Calculated properties

When a neutral Zn vacancy defect in ordered Mg0.5Zn0.5O (space group No. 166) (under -1.6% of biaxial strain in the (0001) plane ({111} on the underlying cubic axes), 28-atom cell) is calculated with LDA (VWN) (remark: doubtful: the moment doesn't fit the electron count, so bands are partly filled on this k-mesh), the net spin magnetization integrated over the cell is 1.323 μ_B and the maximum local spin moment is 0.094 μ_B.

When a neutral S vacancy defect (next to 3 Zr) in ordered Zr0.5Ti0.5S2 (space group No. 164) (24-atom cell) is calculated with PBE+D3(BJ) (remark: doubtful: the moment doesn't fit the electron count, so bands are partly filled on this k-mesh), the net spin magnetization integrated over the cell is 1.062 μ_B and the maximum local spin moment is 0.127 μ_B.

We ran PBEsol on N substituting for O in wurtzite ZnO (space group P63mc) (12.5% N) (remark: doubtful: the moment doesn't fit the electron count, so bands are partly filled on this k-mesh) and found that its net spin magnetization integrated over the cell is 0.636 μ_B and its maximum local spin moment is 0.224 μ_B.

When a neutral Ga vacancy in YGaN2 (space group P-4m2) (32-atom cell) is calculated with PBEsol (remark: doubtful: the moment doesn't fit the electron count, so bands are partly filled on this k-mesh), the net spin magnetization integrated over the cell is 2.848 μ_B and the maximum local spin moment is 0.241 μ_B.

We ran PBEsol on a substitutional Ga impurity at the Fe site in a sheet of H2FeO2 (1 in 7) (remark: doubtful: the moment doesn't fit the electron count, so bands are partly filled on this k-mesh) and found that its net spin magnetization integrated over the cell is 23.22 μ_B and its maximum local spin moment is 3.475 μ_B.

We ran PW91 on a neutral Mg vacancy in MgSb2O6 (space group P42/mnm) (36-atom cell) (remark: doubtful: the moment doesn't fit the electron count, so bands are partly filled on this k-mesh) and found that its net spin magnetization integrated over the cell is 1.144 μ_B and its maximum local spin moment is 0.449 μ_B.

We ran PBEsol on a substitutional Cu impurity at the Zn site in Mg2ZnO3 (space group No. 164) (1 in 6) and found that its net spin magnetization integrated over the cell is 1 μ_B and its maximum local spin moment is 0.590 μ_B.

When a neutral Al vacancy in Mg2AlNbO6 (space group R3) (40-atom cell) is calculated with LDA, the net spin magnetization integrated over the cell is 3 μ_B and the maximum local spin moment is 0.326 μ_B.

We ran PBEsol on the neutral N self-interstitial in InGa2N3 (space group No. 119) (under +2% of biaxial strain in the (001) plane (on the ordered crystal's own axes), 30-atom cell) and found that its net spin magnetization integrated over the cell is 0.926 μ_B and its maximum local spin moment is 0.250 μ_B.

When a substitutional Pb impurity at the Al site (site 2 of 5) in ordered AlP0.4As0.6 (space group No. 160) (1 in 20) is calculated with HSE03 (remark: doubtful), the net spin magnetization integrated over the cell is 0.246 μ_B and the maximum local spin moment is 0.005 μ_B.

When a substitutional Ta impurity at the Mo site in ordered W0.5Mo0.5O3 (space group No. 103) (1 in 4) is calculated with PBEsol (remark: doubtful: the moment doesn't fit the electron count, so bands are partly filled on this k-mesh), the net spin magnetization integrated over the cell is 0.530 μ_B and the maximum local spin moment is 0.054 μ_B.

When a neutral F vacancy defect in calcium difluoride (space group No. 225) (24-atom cell) is calculated with PBE+rVV10L, the net spin magnetization integrated over the cell is 1 μ_B and the maximum local spin moment is 0.044 μ_B.